Simulation summary

Crystal	Case	Theory	Bader charge of the B atom (defect charge +3) [e]
rutile GeO2	B substitutional on O	r2SCAN	2.42